First-principles data

- gas-phase dissociation Nb(O)Me3 → NbMe3 + O: ωB97M-V//ωB97X-D3(BJ) (remark: not checked against measurements) BDE at 0 K 7.95 eV
- dissociation of OCH3 into CH3 and O in the gas phase, parent molecule: methoxy radical: PBE0-D3(BJ)//ωB97X-D3(BJ) (remark: not checked against measurements) BDE at 0 K 3.92 eV
- dissociation of RhHF2 into RhHF and F in the gas phase: PBE0-D3(BJ)//ωB97X-D3(BJ) (remark: not checked against measurements) BDE at 0 K 3.92 eV
- loss of SiH3 from AlH2(SiH3) to give AlH2 in the gas phase: PBE0-D3(BJ)//ωB97X-D3(BJ) (remark: not checked against measurements) BDE at 0 K 2.86 eV
- the gas-phase dissociation PbBr3 → PbBr2 + Br: PBE0-D3(BJ)//ωB97X-D3(BJ) (remark: not checked against measurements) BDE at 0 K 0.97 eV
- the gas-phase dissociation GaCl2 → GaCl + Cl: ωB97M-V//ωB97X-D3(BJ) (remark: not checked against measurements) BDE at 0 K 1.97 eV
- the gas-phase dissociation CuCp(CO) → CuCp + CO: B2GP-PLYP-D3(BJ)//ωB97X-D3(BJ) (remark: not checked against measurements) BDE at 0 K 2.19 eV
- gas-phase dissociation PdCp(allyl) → Pd(allyl) + Cp: r2SCAN-D4//ωB97X-D3(BJ) (remark: not checked against measurements) BDE at 0 K 3.25 eV
- gas-phase dissociation GaMe(iBu) → Ga(iBu) + CH3: ωB97M-V//ωB97X-D3(BJ) (remark: not checked against measurements) BDE at 0 K 1.45 eV
- gas-phase dissociation AlMe3(OMe2) → AlMe3 + Me2O: ωB97M-V//ωB97X-D3(BJ) (remark: not checked against measurements) BDE at 0 K 0.84 eV
- dissociation of C2HF3 into C2F3 and H in the gas phase, parent molecule: trifluoroethylene: ωB97M-V//ωB97X-D3(BJ) (remark: not checked against measurements) BDE at 0 K 5.04 eV
- the gas-phase dissociation InMe2(iPr) → InMe(iPr) + CH3: PBE0-D3(BJ)//ωB97X-D3(BJ) (remark: not checked against measurements) BDE at 0 K 2.55 eV
- gas-phase dissociation TiCp(NMe2) → Ti(NMe2) + Cp: r2SCAN-D4//ωB97X-D3(BJ) (remark: not checked against measurements; a ground state's spin is unsure) BDE at 0 K 4.20 eV
- the gas-phase dissociation YMeCl2 → YMeCl + Cl: B2GP-PLYP-D3(BJ)//ωB97X-D3(BJ) (remark: not checked against measurements) BDE at 0 K 5.29 eV
- gas-phase dissociation MoCl(NCMe)2 → MoCl(NCMe) + MeCN, NCMe: acetonitrile: PBE0-D3(BJ)//ωB97X-D3(BJ) (remark: not checked against measurements; a ground state's spin is unsure) BDE at 0 K 0.33 eV
- gas-phase dissociation SnMe(OH) → Sn(OH) + CH3: B2GP-PLYP-D3(BJ)//ωB97X-D3(BJ) (remark: not checked against measurements) BDE at 0 K 2.42 eV
- the gas-phase dissociation Hacnac → CH3NHC(CH)CH3 + CH3CO, parent molecule: 4-methylamino-3-penten-2-one: r2SCAN-D4//ωB97X-D3(BJ) (remark: not checked against measurements) BDE at 0 K 4.48 eV
- the gas-phase dissociation Ru(allyl)2 → Ru(allyl) + allyl: PBE0-D3(BJ)//ωB97X-D3(BJ) (remark: not checked against measurements; a ground state's spin is unsure) BDE at 0 K 3.06 eV
- gas-phase dissociation Ga(allyl)Me → Ga(allyl) + CH3: r2SCAN-D4//ωB97X-D3(BJ) (remark: not checked against measurements) BDE at 0 K 1.11 eV
- the gas-phase dissociation MgH(NEtMe) → Mg(NEtMe) + H: CCSD(T)//ωB97X-D3(BJ) (remark: not checked against measurements) BDE at 0 K 3.00 eV
- gas-phase dissociation CoCp(C2H4)2 → Co(C2H4)2 + Cp: PBE0-D3(BJ)//ωB97X-D3(BJ) (remark: not checked against measurements; the double hybrid and the other functionals disagree) BDE at 0 K 2.65 eV
- loss of CO from Mo(CO)5(PH3) to give Mo(CO)4(PH3) in the gas phase: ωB97M-V//ωB97X-D3(BJ) (remark: not checked against measurements) BDE at 0 K 1.59 eV
- dissociation of GaH3(OH2) into GaH2(OH2) and H in the gas phase: CCSD(T)//ωB97X-D3(BJ) (remark: not checked against measurements) BDE at 0 K 3.53 eV
- dissociation of CFCl2 into CCl2 and F in the gas phase: ωB97M-V//ωB97X-D3(BJ) (remark: not checked against measurements) BDE at 0 K 4.15 eV
- the gas-phase dissociation SiMe2(vinyl) → SiMe(vinyl) + CH3: CCSD(T)//ωB97X-D3(BJ) (remark: not checked against measurements) BDE at 0 K 2.58 eV
- gas-phase dissociation ZrCl4(PMe3) → ZrCl3(PMe3) + Cl: r2SCAN-D4//ωB97X-D3(BJ) (remark: not checked against measurements) BDE at 0 K 4.69 eV
- the gas-phase dissociation Ru(EtCp) → Ru + EtCp: ωB97M-V//ωB97X-D3(BJ) (remark: not checked against measurements; an atom's spin-orbit lowering may be too small) BDE at 0 K 3.28 eV
- gas-phase dissociation RuCpH(CO) → RuCpH + CO: r2SCAN-D4//ωB97X-D3(BJ) (remark: not checked against measurements) BDE at 0 K 2.54 eV
- the gas-phase dissociation Si3Cl8 → Si(SiCl3)Cl2 + SiCl3, parent molecule: octachlorotrisilane: B2GP-PLYP-D3(BJ)//ωB97X-D3(BJ) (remark: not checked against measurements) BDE at 0 K 3.22 eV
- dissociation of MoO2Cl(NH2) into MoO2(NH2) and Cl in the gas phase: r2SCAN-D4//ωB97X-D3(BJ) (remark: not checked against measurements) BDE at 0 K 4.43 eV
- dissociation of NiCl2(PH3) into NiCl(PH3) and Cl in the gas phase: ωB97M-V//ωB97X-D3(BJ) (remark: not checked against measurements; the double hybrid and the other functionals disagree) BDE at 0 K 2.84 eV
- loss of O2CH from Ca(O2CH)2 to give Ca(O2CH) in the gas phase: ωB97M-V//ωB97X-D3(BJ) (remark: not checked against measurements) BDE at 0 K 5.88 eV